[WC] Sc6O in P-31m, neutral vacant Sc site, supercell size: 28 atoms: density of states within about 0.4 eV of the Fermi level = 1.478 states/eV per atom